When the Br(O) defect in anatase titanium dioxide is calculated with r2SCAN meta-GGA, the Br–Ti nearest-neighbour bond length for charge +1 is 2.39 Å and the magnitude of the Br displacement from its lattice site for defect charge +1 is 0.83 Å.